DFT results

[DFT (r2SCAN)] trigonal Sr2PdSn6 in P-3m1, trigonal: shear modulus G = 21 GPa, elastic modulus = 55 GPa
[DFT (r2SCAN)] orthorhombic BaAg3In3 in Pmmn, orthorhombic: shear modulus G = 22 GPa, elastic modulus = 57 GPa